Ag2In4Sn in I4mm, +1.6% biaxial strain in the (100) plane / DFT (PBE) / density of states within about 0.2 eV of the Fermi level: 0.432 states/eV per atom
In3NSb2 in P3m1 / r2SCAN meta-GGA / density of states within about 0.2 eV of the Fermi level: 0.208 states/eV per atom
Cu6Au in R-3m / DFT-LDA / density of states within about 0.2 eV of the Fermi level: 0.296 states/eV per atom
SnCuNi2 in Fm-3m / WC / density of states within about 0.2 eV of the Fermi level: 0.539 states/eV per atom / mean Fermi velocity: 6.231 10⁵ m/s
TaNbAsP in Imm2, +0.5% biaxial strain in the (100) plane / DFT (PBEsol) (remark: doubtful: the k-mesh, or the interpolation on it, may be too coarse) / density of states within about 0.2 eV of the Fermi level: 0.147 states/eV per atom
CoNiGeSi in P21/m, on the lattice of PtNiGeSi / DFT (PBEsol) / density of states within about 0.2 eV of the Fermi level: 0.431 states/eV per atom
antiperovskite CdCNi3 in Pm-3m / DFT (PBEsol) / density of states within about 0.2 eV of the Fermi level: 0.815 states/eV per atom
Hg2PCl in R3m / DFT (PBE) / density of states within about 0.2 eV of the Fermi level: 0.152 states/eV per atom / mean Fermi velocity: 3.751 10⁵ m/s
HgMn3Te4 in P-43m, at 2 gigapascals / DFT (PBEsol) (remark: doubtful) / density of states within about 0.2 eV of the Fermi level: 0.401 states/eV per atom / spin polarisation near the Fermi level: -38.16 %
Pt in Fm-3m / rev-vdW-DF2 / density of states within about 0.2 eV of the Fermi level: 1.847 states/eV per atom / mean Fermi velocity: 4.156 10⁵ m/s
NiPdPt2Ge4 in Pm, at 6 gigapascals / WC / density of states within about 0.2 eV of the Fermi level: 0.285 states/eV per atom
ZnSnS2 in P4mm, on the lattice of CdSnS2 / optB86b-vdW / density of states within about 0.2 eV of the Fermi level: 0.235 states/eV per atom / mean Fermi velocity: 3.842 10⁵ m/s
Hf3Nb2 in P3m1 / RPBE / density of states within about 0.2 eV of the Fermi level: 1.287 states/eV per atom
AlZnCuMn in P4mm, at 4 gigapascals / DFT (PBE) / density of states within about 0.2 eV of the Fermi level: 0.430 states/eV per atom / mean Fermi velocity: 4.512 10⁵ m/s / spin polarisation near the Fermi level: -22.58 % / largest spin moment on one atom: 2.450 μB
γ-MoC in P-6m2 / AM05 / density of states within about 0.2 eV of the Fermi level: 0.207 states/eV per atom / mean Fermi velocity: 5.815 10⁵ m/s
Pd2YSi2 in I4/mmm, using the YNi2Si2 cell parameters / vdW-DF-cx / density of states within about 0.2 eV of the Fermi level: 0.438 states/eV per atom
FeB-type MnB in Pnma, spins alternating (010) planes / r2SCAN meta-GGA / density of states within about 0.2 eV of the Fermi level: 0.450 states/eV per atom / largest spin moment on one atom: 2.334 μB
Nb2C in P-3m1 / r2SCAN meta-GGA / density of states within about 0.2 eV of the Fermi level: 0.334 states/eV per atom
Sn2CuAg2Ni3 in Pmm2, under biaxial strain of +3% in the (001) plane, other dimensions fixed / r2SCAN meta-GGA / density of states within about 0.2 eV of the Fermi level: 0.521 states/eV per atom / energy relative to the unstrained cell: 20.68 meV/atom / mean in-plane stress, positive in tension: 6.938 GPa
MnLaPS in P4/nmm, at 12 gigapascals / RPBE / density of states within about 0.2 eV of the Fermi level: 0.444 states/eV per atom / spin polarisation near the Fermi level: -1.20 % / largest spin moment on one atom: 1.517 μB
SiMoO5 in Amm2 / DFT (PBE) / density of states within about 0.2 eV of the Fermi level: 0.188 states/eV per atom
ordered CoGe0.4Si0.6 in P4/mmm / DFT (PBE) / density of states within about 0.2 eV of the Fermi level: 0.586 states/eV per atom / spin polarisation near the Fermi level: -26.72 % / largest spin moment on one atom: 0.599 μB
ZnGeO3 in R3m, using the ZnSiO3 cell parameters / vdW-DF-C09 / density of states within about 0.2 eV of the Fermi level: 0.132 states/eV per atom
ZrTa3Si4 in Pmm2 / r2SCAN+rVV10 / density of states within about 0.2 eV of the Fermi level: 0.422 states/eV per atom